DFT results

According to PBE+D3, Ba2AuInCl8 [P4mm] (at 2 GPa) (remark: doubtful) has a density of states within about 0.4 eV of the Fermi level of 0.189 states/eV per atom. At the DFT-PBE level, cubic Ti₃NiSi₈ [Pm-3m] shows a density of states within about 0.4 eV of the Fermi level of 0.653 states/eV per atom.